Computed values

RPBE on rescaled rev-vdW-DF2 geometries run on single fluorine solute atom on a substitutional site 3.0 Å below the (10-10) surface of ruthenium (remark: the same calculation in rev-vdW-DF2 missed its lab check on pure metals) finished: energy to replace one ruthenium atom with fluorine, referred to gaseous HF less half a molecule of H2 and to solid ruthenium = 4.66 eV, energy change on moving the impurity to this site from an equivalent site 4.6 Å below the surface = 0.02 eV
RPBE on rescaled rev-vdW-DF2 geometries run on single aluminum solute atom on a substitutional site 2.2 Å below the (111) surface of iridium (remark: the same calculation in rev-vdW-DF2 missed its lab check on pure metals) finished: Al-for-Ir substitution energy vs. solid aluminum and iridium = -1.85 eV, energy change on moving the impurity to this site from an equivalent site 4.4 Å below the surface = -0.53 eV
rev-vdW-DF2 run on single substitutional Ag impurity in the surface plane of Rh(110) (remark: this method missed its lab check on pure metals) finished: Ag-for-Rh substitution energy vs. solid silver and rhodium = -0.30 eV, energy change on moving the impurity to this site from an equivalent site 5.2 Å below the surface = -1.39 eV
r2SCAN+rVV10 on rescaled rev-vdW-DF2 geometries run on In in place of one Si atom 4.9 Å below the Ni/Si-terminated NiSi(111) surface, axes b < a < c (remark: the same calculation in rev-vdW-DF2 missed its lab check on pure metals) finished: substitution energy of In for Si (In referenced to gas-phase InH3 minus 3/2 H2, Si to solid Si) = -0.76 eV
r2SCAN+rVV10 on rescaled rev-vdW-DF2 geometries run on Si-terminated C54-TiSi2(111) surface with one Si atom at 3.1 Å depth replaced by P, cell edges a₀ < b₀ < c₀ (remark: the same calculation in rev-vdW-DF2 missed its lab check on pure metals; the clean surface is partly reconstructed) finished: substitution energy of P for Si (P referenced to gas-phase PH3 minus 3/2 H2, Si to solid Si) = -0.44 eV, energy change on moving the impurity to this site from an equivalent site 4.4 Å below the surface = 0.05 eV
RPBE on rescaled rev-vdW-DF2 geometries run on Ge in place of one Mo atom 1.7 Å below the Si-terminated hexagonal MoSi2(10-11) surface, Ge relaxes off the site (remark: the same calculation in rev-vdW-DF2 missed its lab check on pure metals) finished: Ge-for-Mo substitution energy vs. solid germanium and molybdenum = 1.85 eV, energy change on moving the impurity to this site from an equivalent site 4.6 Å below the surface = -2.72 eV
RPBE on rescaled rev-vdW-DF2 geometries run on substitutional Sn at the Co site 3.8 Å below the Si-terminated CoSi2(111) surface (remark: the same calculation in rev-vdW-DF2 missed its lab check on pure metals; the thin clean slab is slightly more stable with its upper planes slid; metastable, as a structure with a displaced host atom lies lower) finished: substitution energy (Sn taken from solid α-Sn, Co returned to ferromagnetic solid Co) = 3.80 eV
RPBE on rescaled rev-vdW-DF2 geometries run on single silicon solute atom on a substitutional site 2.1 Å below the (110) surface of molybdenum (remark: the same calculation in rev-vdW-DF2 missed its lab check on pure metals) finished: Si-for-Mo substitution energy vs. solid silicon and molybdenum = -0.32 eV, energy change on moving the impurity to this site from an equivalent site 4.4 Å below the surface = 0.12 eV